Computed values

1. Hf2Al3Si2 (C2/m): r2SCAN CIELAB lightness L* 78, a* coordinate in CIELAB color space 2, b* -2, chroma in the CIE L*a*b* colour space 3
2. Ag₄Pd₃ (C2/m): r2SCAN CIELAB lightness L* 82, a* coordinate in CIELAB color space 0.00, b* 5, chroma in the CIE L*a*b* colour space 5
3. LaPdSi3 (P2/m): r2SCAN CIELAB lightness L* 76, a* coordinate in CIELAB color space -1, b* 1, chroma in the CIE L*a*b* colour space 2
4. MgNdSi₂ (I4₁/amd): r2SCAN CIELAB lightness L* 77, a* coordinate in CIELAB color space -1, b* 1, chroma in the CIE L*a*b* colour space 1
5. Mo₂BiS₂ (P2₁/m): r2SCAN CIELAB lightness L* 72, a* coordinate in CIELAB color space -1, b* -2, chroma in the CIE L*a*b* colour space 2
6. GaPtSi (F4̄3m): r2SCAN CIELAB lightness L* 75, a* coordinate in CIELAB color space 4, b* 11, chroma in the CIE L*a*b* colour space 11
7. ScRh4Sn6 (I-42m): r2SCAN CIELAB lightness L* 76, a* coordinate in CIELAB color space -3, b* 0.00, chroma in the CIE L*a*b* colour space 3
8. Sc₂Sr₂Si₂O (I4/mmm): r2SCAN CIELAB lightness L* 68, a* coordinate in CIELAB color space 0.00, b* -6, chroma in the CIE L*a*b* colour space 6
9. AlPd₉La₂ (Cmmm): r2SCAN CIELAB lightness L* 81, a* coordinate in CIELAB color space 2, b* 3, chroma in the CIE L*a*b* colour space 3
10. VS₂ (vanadium disulfide) (P6₃mc): r2SCAN+rVV10 CIELAB lightness L* 72, a* coordinate in CIELAB color space -3, b* 15, chroma in the CIE L*a*b* colour space 15
11. Ti₂ScN₃ (Immm): r2SCAN CIELAB lightness L* 63, a* coordinate in CIELAB color space 37, b* 33, chroma in the CIE L*a*b* colour space 49
12. CaLaZn2Ga2 (P-3m1): r2SCAN CIELAB lightness L* 79, a* coordinate in CIELAB color space 1, b* 7, chroma in the CIE L*a*b* colour space 7
13. Sn₂IrNi (P3̄m1): r2SCAN CIELAB lightness L* 78, a* coordinate in CIELAB color space 1, b* 7, chroma in the CIE L*a*b* colour space 7
14. Ir₂Ni₂W₃ (Cmmm): r2SCAN CIELAB lightness L* 83, a* coordinate in CIELAB color space 0.00, b* 0.00, chroma in the CIE L*a*b* colour space 1
15. InZn₂Au₂Ba (P3̄m1): r2SCAN CIELAB lightness L* 84, a* coordinate in CIELAB color space 1, b* -4, chroma in the CIE L*a*b* colour space 4
16. Ga₆RhNiBa₂ (R3̄m): r2SCAN CIELAB lightness L* 80, a* coordinate in CIELAB color space 1, b* 1, chroma in the CIE L*a*b* colour space 2